Calculated properties

Zn2SeS (space group P-4m2), +2% biaxial strain in the (001) plane
functional: CHGNet 0.3.0 (machine-learned potential)
V/N: 22.2 Å3/atom

In3P2As (space group Cm)
functional: PBE
V/N: 27.8 Å3/atom